Computed values

1. MgNH2Br in #20: r²SCAN+rVV10 volume 17.6 Å³/atom
2. NbSr3KO6 in #167: r2SCAN volume 15.3 Å³/atom